Simulation summary

[HSE06 on r2SCAN+rVV10 geometries] antipolar orthorhombic (Pbca) ZrO2 with La on 3.12% of the cation sites and Nb on 3.12% of the cation sites, stress-free, one quasi-random Zr30LaNbO64 cell (remark: not checked against measurements): highest filled level relative to the polar Pca21 phase's (aligned at the anions) = -0.06 eV, lowest empty level relative to the polar Pca21 phase's (aligned at the anions) = -0.03 eV
[DFT-HSE06] diamond cubic Si in Fd-3m, Se on Si's site, charge +1, 1 unpaired electron (remark: from a small supercell, whose images affect the defect strongly): on-site force constant of Se (softest direction) = 6.9 eV/Å², on-site force constant of Se (intermediate direction) = 6.9 eV/Å², on-site force constant of Se (stiffest direction) = 8.1 eV/Å²